We ran SCAN+rVV10 on Nb substituting for Te in AuCuTeSe3 (space group P21/m) (1 in 4) (remark: doubtful: it includes the strain energy of another functional's geometry) and found that its substitutional energy is 2.0 eV.

We ran GGA-PBEsol on a Pb dopant on a Ga site (Pb_Ga) in intermetallic SrAg3Ga2 (space group P6/mmm, No. 191) (1 in 12) and found that its substitutional energy is 0.7 eV.

When Au substituting for Ag in BaCaAg2As2 (space group P-3m1) (1 in 8) is calculated with GGA-PBEsol, the substitutional energy is -0.4 eV.

When an Al dopant on an In site (Al_In) (site 3 of 4) in indium gallium arsenide In4Ga3As7 (space group Cm, No. 8) (1 in 12) is calculated with GGA-PBEsol, the substitutional energy is -0.5 eV.

We ran HSE on a Cd dopant on a Tl site (Cd_Tl) in TlSbP2S6 (space group P21, No. 4) (1 in 4) and found that its substitutional energy is 1.1 eV.

When a Sr dopant on a Ca site (Sr_Ca) in intermetallic CaAu2Al (space group R-3m, No. 166) (1 in 8) is calculated with PET-MAD-S 1.6 (machine-learned potential), the substitutional energy is 0.0 eV.

We ran HSE on an Al dopant on a Zn site (Al_Zn) (site 1 of 2) in intermetallic MgZn4 (space group C2/m, No. 12) (1 in 24) (remark: doubtful) and found that its substitutional energy is 0.0 eV.

When a Te dopant on a vanadium site (Te_V) in 1T-VS2 (1 in 9) is calculated with rVV10, the substitutional energy is 3.3 eV.